compound; space group; system; functional; average outward breathing displacement of the defect's nearest neighbours [angstrom]; largest displacement magnitude among host-lattice atoms [angstrom]
HfZrN2; No. 141; Zr_Hf⁰ defect, calculated in a cell of 32 atoms; PBEsol; 0.034; 0.036